{"formula": "w-AlN", "case": "Ag-for-Al substitution, charge 0, spin 1, about C1 symmetry, nucleus: Al with 4 N at 1.87 to 1.89 Å, 1.87 Å from the atom with the most spin, the lower in axial coupling's size of 2 such", "xc": "DD-PBE0 on HSE06 geometries", "²⁷Al CQ [MHz]": -2.72, "spin density integrated over the atom's Voronoi cell [electrons]": -0.001}
{"formula": "alpha-Al2O3", "sg": "R-3c", "case": "Ga on Al's site next to interstitial Cu, charge 0, spin 1/2, about C3 symmetry, nucleus: Al with 6 O at 1.84 to 1.99 Å, 3.35 Å from the atom with the most spin, mean of 3 alike", "xc": "DD-PBE0 on HSE06 geometries", "remark": "this charge is never the stable one; the sign means little, as η is near 1", "²⁷Al CQ [MHz]": -2.61}